DFT results

CoMn₂Ni₄Pd (Pmmm, #47) (cell parameters taken from Mn₂PtPdNi₄) was studied in DFT-PBEsol, where its net magnetization equals 1.30 μ_B/atom.